rev-vdW-DF2 run on the reaction SiClN(CH3)2* → N(CH3)2* + SiCl* on Si-terminated hexagonal MoSi2(10-11) (remark: the surface itself rearranges) finished: nitrogen-silicon distance in the activated complex (bond being broken) = 2.76 Å, magnitude of the TS imaginary frequency with the slab atoms held fixed = 6 cm-1, net Bader charge of the adsorbate at the transition state = -0.72 e, ZPE correction to Ea,fwd = -0.03 eV